{"compound": "hexagonal MgS", "space_group": "P63mc", "system": "Cu atom occupying a Mg lattice site (Cu_Mg) (site 1 of 2), substituted fraction x = 1/16", "method": "r2SCAN+rVV10", "total spin moment ms of the cell [Bohr magnetons]": 1, "highest spin moment of any atom [Bohr magnetons]": 0.456}
{"compound": "Pb2SeS", "space_group": "P4/mmm", "method": "PBE0", "remark": "doubtful: it includes the strain energy of another functional's geometry", "PbS–PbSe mixing energy (Fm-3m endmembers as reference) [meV per atom]": 12.03}
{"compound": "wurtzite SiC", "system": "neutral antisite C on the Si sublattice (C_Si), cell size N_atoms = 36", "method": "rev-vdW-DF2", "calculated max. energy gap near EF [eV]": 2.494, "calculated electronic gap between occupied and empty levels [eV]": 2.494, "experiment": "undoped SiC (2H, P63mc): band gap = 3.3 eV"}
{"compound": "trigonal HfSeTe", "space_group": "P3m1", "system": "freestanding sheet, 1-layer slab", "method": "LDA", "DOS within ~0.2 eV of EF [states/eV per atom]": 0.213}
{"compound": "trigonal ordered ZrS0.5SeTe0.5", "space_group": "P3m1", "method": "r2SCAN+D3(BJ)", "unit cell dimension a [Å]": 3.714, "length of lattice vector c [Å]": 26.30}
{"compound": "rhombohedral AgHf2N3", "space_group": "R-3m", "system": "(11-20) surface plane, 8.2 Å thick film", "method": "PBEsol", "mean nearest-neighbor separation [Å]": 2.058, "vertical distance between the film's topmost and bottommost nuclei [Å]": 6.598, "closest atom–atom distance [Å]": 1.977}
{"compound": "Bi2Se2Te", "system": "freestanding sheet", "method": "PBE", "E_vac − E_CBM [eV]": 4.9}
{"compound": "tetragonal CoNiSi4", "space_group": "P4/mmm", "system": "(101) surface plane, 12.3 Å thick film", "method": "LDA", "DOS within ~0.2 eV of EF [states/eV per atom]": 0.263}
{"compound": "PaSb2", "system": "(100) thin film, ~9 Å thick, outermost Sb replaced by As", "method": "r2SCAN", "VBM depth below vacuum [eV]": 4.4}
{"compound": "hexagonal TaWN2", "space_group": "P-6", "method": "PBEsol", "remark": "doubtful: the average over energy may be far from the value at the Fermi level itself, and can even change the other way", "DOS within ~0.4 eV of EF [states/eV per atom]": 0.451}
{"compound": "tetragonal ordered ZnS0.5Se0.5", "space_group": "P-4m2", "system": "Al atom occupying a Zn lattice site (Al_Zn) (next to 4 S), substituted fraction x = 1/16", "method": "r2SCAN", "ΔE_sub [eV]": 1.2}
{"compound": "orthorhombic ordered Zn0.75Cd0.25S0.75Se0.25", "space_group": "Amm2", "method": "PBE", "atomic volume [Å3/atom]": 22}